Computed values

Calculations on a Ge dangling bond (backed by two Si and one Ge) with added H near the interface of SiO2 on relaxed Si0.75Ge0.25(001) (1.4 Å into the Si0.75Ge0.25 from interface 1) with r2SCAN meta-GGA (remark: one site in one model; shallow levels aren't counted; a lower structure may be missing) yield a lowest-energy charge state over the entire Si₀.₇₅Ge₀.₂₅ bandgap of 0.00 e.

With TASK, we obtain for H_i near the HfO₂/SiO₂/Si₀.₇₅Ge₀.₂₅(001) interface (Si₀.₇₅Ge₀.₂₅ strained to Si) (1.6 Å into the amorphous SiO2 from interface 1, the upper (001) face of Si0.75Ge0.25 against SiO2, bonded to 1 O at charge +1, bonded to 1 Si at charge -1) (remark: one site in one model; shallow levels aren't counted) a lowest-energy charge state over the entire Si₀.₇₅Ge₀.₂₅ bandgap of -1 e.